r2SCAN+rVV10 gives the reaction Si-N + H2O → Si-OH + H-N of one molecule with one Si-N bond in Si36N22C28H54 model of a-SiCN:H at 39 at% H (at one 1.77 Å bond picked for a low transition state, with the attacked Si bonded to 2 N and 2 C, and the leaving N to 1 H and 2 Si at angles of 116° and 118° to the bond, with the molecule beside it, before it reacts) (remark: the glass is a bond-switching model) a Bader charge on the attacked Si atom of 2.87 e, an atoms-in-molecules (AIM) net charge of the leaving nitrogen of -1.91 e, a Bader charge of the molecule-derived O of -1.25 e and an atoms-in-molecules (AIM) net charge of the transferred hydrogen of 0.58 e.